{"formula": "amorphous Ga2O3", "case": "Ga atom (bonded to 4 O at 1.82 to 1.97 Å), defect-free, quenched sample 2", "xc": "LAK on r2SCAN geometries", "remark": "such values missed their lab check; a learned potential made the glass", "⁷¹Ga NMR quadrupolar coupling parameter C_Q [MHz]": 24.2}
{"formula": "F-exchanged Si(111):Cl (one Cl per top Si atom) with 5.2 Cl per nm² converted to F", "case": "removal of one surface atom as SiF2(g), surface unit cell of 1.15 nm²", "xc": "RPBE//r2SCAN+rVV10", "remark": "not checked against measurements; an upper bound; its electronic state is in doubt", "energy cost of removal at the easiest site found, with any ligands abstracted from the surface [eV]": 3.96}
{"formula": "baddeleyite-type HfO2", "case": "N on the O site, charge 0, spin 1/2, on the O site with 3 Hf at a mean 2.08 Å, about C1 symmetry, nucleus: O with 4 Hf at 2.14 to 2.26 Å, 2.95 Å from the atom with the most spin", "xc": "HSE", "remark": "this charge is never the stable one", "isotropic part of the ¹⁷O hyperfine tensor [MHz]": -5.27, "¹⁷O dipolar hyperfine coupling T (A∥ = a_iso + 2T) [MHz]": -2.54, "quadrupolar coupling constant χ of oxygen-17 [MHz]": -0.69, "ηQ": 0.40, "N↑ − N↓ in the atom's Voronoi cell [electrons]": 0.015, "PAW-sphere s spin population of the atom [electrons]": 0.001}
{"formula": "AlMe2Cl on the clean (0001) surface of ruthenium", "case": "0.99 intact molecules per nm²", "xc": "rev-vdW-DF2", "remark": "the same calculation in r2SCAN+rVV10 missed its lab check; counts from the monomer, though the vapour can be largely dimers; at best metastable, as a reacted form is lower in r2SCAN+rVV10", "adsorption energy, defined as E(adsorbate/surface) − E(surface) − E(free adsorbate) [eV]": -1.87}
{"formula": "interstitial O in non-crystalline In-Ga oxide of metal ratio In:Ga = 1:2", "case": "at a site where it rests at charge 0 as a peroxide ion, with O bonded to Ga at 1.82 Å, and O bonded to Ga at 1.81 Å, Ga at 2.22 Å", "xc": "r²SCAN", "remark": "a learned potential made the glass; not checked against measurements, and a related check on crystals missed; one site in one model; includes a lasting rearrangement of the glass", "transition level (0/2-) above Ev [eV]": 0.48}
{"formula": "low-density a-InGaZnO4 (ρ = 4.75 g/cm³)", "case": "Zn atom (bonded to 4 O at 1.85 to 2.18 Å), melt-quench model no. 3, without defects", "xc": "LAK on r2SCAN geometries", "remark": "such values missed their lab check; a learned potential made the glass", "⁶⁷Zn quadrupole coupling constant (C_Q) [MHz]": -35.2}
{"formula": "rutile SnO2", "case": "Be on the Sn site, under the most favourable growth conditions for the dopant, Δμ_Be = -4.85 eV and Δμ_Sn = -3.41 eV relative to the elemental phases", "xc": "r2SCAN with HSE06 band edges + a polaron self-interaction correction", "remark": "not checked against measurements", "defect formation energy at the valence band maximum (q = -1) [eV]": 6.83}
{"formula": "dried a-SiO2 with strained, exposed Si atoms and 1.4 free OH groups per nm²", "case": "surface O atom (bonded to H and Si, and to Hf of the adsorbate; 0.2 Å below the adsorbate-free surface's top heavy atom) beside intact adsorbed HfI4, areal coverage of 0.69 per square nanometer", "xc": "r2SCAN+rVV10", "remark": "one small patch, and a learned potential made the glass; the surface is metastable, as it has a lower form; at best metastable, as a reacted form is lower", "O-H bond distance [Å]": 0.97, "O-Si bond distance [Å]": 1.68, "O(surface)-Hf(adsorbate) bond distance [Å]": 2.27}
{"formula": "GaAs", "case": "interstitial W atom", "xc": "DD-RSH-CAM", "remark": "a lower state may be missing; spin-orbit coupling matters here, and is left out; less sure for a partly filled d or f shell; a charge may not be stable; this method missed its lab check", "triple donor level (3+/2+) above Ev [eV]": 0.07, "triple donor level (3+/2+) below Ec [eV]": 1.50}
{"formula": "splitting of surface-bound Si3H8 into surface-bound SiH3SiHSiH3 and H on the Ni/Si-terminated (111) face of NiSi already carrying 2.6 adsorbed silicon atoms per square nanometer", "case": "1.16 nm² surface supercell", "xc": "r2SCAN+rVV10//rev-vdW-DF2", "remark": "the same calculation in rev-vdW-DF2 missed its lab check on clean surfaces' barriers", "Ea from the adsorbed reactant [eV]": 0.19, "Ea,rev (from separately adsorbed products) [eV]": 1.20, "apparent activation barrier, referenced to the gas-phase reactant [eV]": -0.30}
{"formula": "W(CO)3(PH3)⁻(g) → W(CO)3⁻(g) + PH3(g)", "xc": "ωB97M-V//ωB97X-D3(BJ)", "remark": "not checked against measurements", "0 K dissociation energy [eV]": 1.26}
{"formula": "bare W(110)", "case": "C atom (in C8H10O2Ru; bonded to O and Ru, and to 2 W of the surface) of the adsorbed product of the step Ru(dmbd)(CO)3 → Ru(dmbd)(CO)2* + CO* (dmbd = 2,3-dimethylbutadiene), coverage 0.88 per nm²", "xc": "PBEsol ΔSCF on r2SCAN+rVV10 geometries", "remark": "its lab check passed, but had no case like this; the product may have lower forms", "C 1s core-electron binding energy (CEBE) from EF on a scale anchored to one measured line [eV]": 285.17}
{"formula": "Si-O bond breaking by H3PO4(aq) in SiO2 modeled as a Si(OSiH3)3-OSiH3 cluster", "case": "microsolvated by 3 extra waters, 1 mol/L etchant, associative route", "xc": "ωB97M-V/SMD//B3LYP-D4", "remark": "this method missed its lab check", "gas-phase electronic contribution to the activation free energy at 25 °C [kJ mol⁻¹]": -79.0, "continuum solvation contribution to ΔG‡ at 25 °C [kJ mol⁻¹]": 70.6, "zero-point energy contribution to the Gibbs free energy of activation at 25 °C [kJ mol⁻¹]": 9.3, "thermal enthalpy correction to ΔG‡ (excluding ZPE) at 25 °C [kJ mol⁻¹]": -8.7, "−TΔ‡S (25 °C) [kJ mol⁻¹]": 84.2}
{"formula": "N in a subsurface interstitial site of stepped Mo(321)", "case": "1.8 N atoms/nm², lowest-energy site within 2.15 Å below the surface", "xc": "RPBE on rescaled rev-vdW-DF2 geometries", "remark": "the same calculation in rev-vdW-DF2 missed its lab check on pure metals", "E_abs = E(host + N) − E(host) − [E(NH3, gas) − 3/2 E(H2, gas)] [eV]": 1.31, "energy relative to adsorbed N [eV]": 1.64}
{"formula": "B-site Mo substitutional in a freestanding hexagonal BN sheet", "xc": "dielectric-dependent range-separated hybrid r2SCAN", "most stable charge state for EF at midgap [e]": 0.00, "highest thermodynamically stable charge state [e]": 1, "lower limit of the stable charge-state range [e]": -1}
{"formula": "a regular O atom near the interface of amorphous HfO2 on amorphous In3GaZn2O8", "case": "3.4 Å into the amorphous HfO2 from interface 2, total charge +1, reaction: O-H → H on another O, sought towards the channel's middle", "xc": "HSE", "remark": "one path at one site in one model; the products have a lower arrangement; not checked against measurements", "reverse barrier [eV]": 0.25, "reaction energy (negative = exothermic) [eV]": 0.00}
{"formula": "tetragonal ZrO2 in P42/nmc with La at 6.25% and Ge at 3.12% of the cation sites and O vacancies at 1.56% of the O sites for charge neutrality", "case": "zero pressure, one Zr29La2GeO63 SQS", "xc": "GGA-PBEsol", "remark": "not checked against measurements", "calculated bandgap (counting any defect levels) [eV]": 3.9}
{"formula": "the gas-phase dissociative ionization e⁻ + InHMe → InH⁺ + CH3 + 2 e⁻", "xc": "PBE0-D3(BJ)//ωB97X-D3(BJ)", "remark": "not checked against measurements", "Eth (thermochemical, 0 K) [eV]": 9.07}
{"formula": "amorphous In-Ga oxide (In:Ga = 1:1)", "case": "In atom (neighbours O at 2.15, 2.15, 2.16, 2.19, 2.25 and 2.27 Å; nearest metal Ga at 3.24 Å; 3.62 Å from the defect) at an O vacancy holding one H (charge 0; as H on metal; the missing O was bonded to 3 In and 1 Ga; nearest metals In at 1.6 Å, Ga at 2.2 Å, In at 2.3 Å, In at 3.3 Å and Ga at 3.6 Å)", "xc": "HSE06 on r2SCAN geometries", "remark": "a learned potential made the glass; this form is never the stable one in HSE06", "integrated s spin density within the atom's PAW sphere [electrons]": 0.001, "α minus β p-electron population in the atom's PAW sphere [electrons]": 0.001, "net spin of d character in the atom's projector augmented-wave sphere [electrons]": 0.001}
{"formula": "phosphosilicate glass with one P to eight Si (modelled as Si32P4O74)", "case": "one H2 molecule, at one cell's bottleneck, in a ring of 9 Si, 1 P and 10 O atoms, centred 2.13 Å from the nearest atom of the undisturbed glass, closest contact H to O 2.35 Å", "xc": "r2SCAN+rVV10", "remark": "not checked against measurements; the glass is a bond-switching model", "activation energy for permeation, from the gas phase to the top of the easiest path through the glass [eV]": 0.24, "ETS − E_min for diffusion (TS: highest point of the easiest path through the glass, min: lowest-energy site) [eV]": 0.38, "zero-point contribution to the permeation barrier [eV]": 0.12}
{"formula": "4H-SiC", "sg": "P63mc", "case": "interstitial Pt, net spin 0 μB at charge +2 and 1 μB at charge +1", "xc": "r²SCAN", "remark": "such energies were too low in their lab check", "vertical photoluminescence energy for electron capture at charge +2 [eV]": 1.84, "vertical photoionisation energy for hole release from charge state +2 [eV]": 0.76}
{"formula": "gaseous SiH3(Me-amd)", "case": "name: (N,N'-dimethylacetamidinato)silane", "xc": "binary-encounter-Bethe (BEB) theory on Hartree-Fock orbitals with an ωB97M-V threshold", "remark": "not checked against measurements", "maximum total EI cross section [Å²]": 18.0, "energy of the electron-impact ionisation cross-section maximum [eV]": 74}
{"formula": "amorphous In-Ga-Zn oxide (In:Ga:Zn = 5:1:3)", "case": "In atom (bonded to 6 O; 3.65 Å from the defect) at interstitial H (charge +1; as a hydroxyl; nearest metals Zn at 2.4 Å, In at 2.7 Å, Ga at 2.8 Å, In at 2.8 Å and Zn at 3.0 Å)", "xc": "r²SCAN", "remark": "not checked against measurements; a learned potential made the glass; without the cell's charged background, about 0.2 eV higher per unit of positive charge; with the core hole its sign may differ", "initial-state ΔBE(In 1s) vs. the In mean in the defect-free film [eV]": -0.35, "initial-state In 1s core-level binding energy shift relative to the same atom in the defect-free structure [eV]": 0.20}
{"formula": "gas-phase reaction AlCl2(NiPr2) → AlCl2(NHiPr) + propene", "xc": "ωB97M(2)//PBE0-D3(BJ)", "remark": "not checked against measurements", "298 K reaction enthalpy [kJ mol⁻¹]": 63.2}
{"formula": "AlN(10-10), with one F on each top Al and one H on each top N, after adsorbing 2.2 HF per nm²", "case": "surface unit cell of 0.93 nm²", "xc": "r2SCAN+rVV10", "remark": "a rebuilt layer, which a real surface needn't reach", "vacuum-level shift ΔE_vac from the unmodified surface, with the slab-interior potential as reference [eV]": -1.40}
{"formula": "gas-phase reaction CH2C(NH2)NH2 → CH2CNH2 + NH2", "xc": "ωB97M(2)//PBE0-D3(BJ)", "remark": "not checked against measurements", "ΔHr(T = 298 K) [kJ mol⁻¹]": 432.2}
{"formula": "3R-MoS2", "case": "interstitial W atom", "xc": "r2SCAN+rVV10 with HSE06 band edges", "remark": "a lower state may be missing", "zero-phonon transition energy for electron capture by the q = +2 defect [eV]": 0.85, "E_rel (e⁻ capture at q = +2) [eV]": 0.06, "spectral width of the emission at T = 300 K (e⁻ capture, initial q = +2) [eV]": 0.13}
{"formula": "B2 PdCu", "xc": "HSE", "remark": "not checked against measurements", "combined area of the spin-up and spin-down Fermi surfaces [Å⁻²]": 24.7, "average Fermi velocity [×10⁵ m/s]": 11.2, "electronic density of states at the Fermi energy, N(EF) [states/(eV atom)]": 0.182}
{"formula": "an adatom of S on free-standing monolayer 2H-WS2", "xc": "dielectric-dependent range-separated hybrid r2SCAN", "most stable charge state for EF at midgap [e]": 0.00, "exclusively stable charge state [e]": 0.00}
{"formula": "the gas-phase reaction OCHCHCO → OCCHCO + H", "xc": "ωB97M(2)//PBE0-D3(BJ)", "remark": "not checked against measurements", "ΔHr(T = 298 K) [kJ mol⁻¹]": 374.5}
{"formula": "thermal ALD of TaSi2 on Si-terminated TaSi2(10-12) from Ta(CH3O)5, then SiH3Cl", "case": "doses: 10 Pa for 2 s then 100 Pa for 10 s, with 5 s purges", "xc": "a mean-field microkinetic model on r2SCAN+rVV10//rev-vdW-DF2 (worse than guessing on published processes)", "remark": "this model missed its lab check; growth from the precursor alone may be false; the model has no sink for the precursor's carbon, so any that stays limits growth; saturation is unsure, as dense layers rebuild the surface; no growth of TaSi2, with solid SiC favoured; that may be false, as this functional puts deposition too far uphill; not yet steady", "net Si atom uptake per ALD cycle at 100 °C [atoms/nm²]": 0.00, "net Ta atom uptake per ALD cycle at 100 °C [atoms/nm²]": 0.00, "net Si atom uptake per ALD cycle at 400 °C [atoms/nm²]": 0.025, "net Ta atom uptake per ALD cycle at 400 °C [atoms/nm²]": 0.013}
{"formula": "reaction RhCp(CO)2* → Rh(CO)2* + (Cp)* on Rh(111) precovered with 1.3 (Cp) per nm²", "case": "1.57 nm² surface supercell", "xc": "optB88-vdW//rev-vdW-DF2", "remark": "the same calculation in rev-vdW-DF2 missed its lab check on clean surfaces' barriers; DFT didn't follow the whole path", "apparent activation barrier, referenced to the gas-phase reactant [eV]": -2.76}